{"compound": "Ag (111) bonded to Si-terminated Ti3SiC2 (0001)", "method": "r²SCAN+rVV10", "work of interfacial separation per unit area [J/m^2]": 2.24, "work of adhesion (capped at twice the metal surface energy) [J/m^2]": 2.24, "contact angle θ [°]": 36.0, "interfacial spacing d [angstrom]": 2.16}